PdF2-type CoF₂
functional: DFT (r2SCAN)
formation energy: -2.22 eV/atom
measured: CoF2 (P42/mnm): formation enthalpy -2.391 eV/atom (single crystal, 298 K)

PdPt2Al6 (P-3m1), wavelength: 532, thickness: 10
functional: PBEsol, from the optical spectrum
plasma energy of the free electrons: 7.46 eV

Ga1 P1 Se4 (I4̄, no. 82)
functional: DFT (r2SCAN)
density: 4.30 g/cm³
energy above competing phases: -34 meV/atom
cohesive energy: 3.09 eV/atom

Li₂BeSnTe₄ (lithium beryllium tin telluride) (I4̄, no. 82), gap: G0W0, wavelength: 248, period: 100, width: 30, height: 150
functional: Meep, on r2SCAN+rVV10 with the gap of G₀W₀@r2SCAN
wire-grid extinction ratio at 248 nm: 43.4 dB
wire-grid transmittance at 248 nm: 39 %